Calculated properties

At the LDA level, tetragonal NiCu2Al (#123) (remark: without LO-TO splitting) shows an ω_max(Γ) of 333 cm-1.
At the r2SCAN level, beta-ZrSi (#63) (+3% biaxial strain in (010), no Poisson relaxation) (remark: without LO-TO splitting) shows an ω_max(Γ) of 344 cm-1.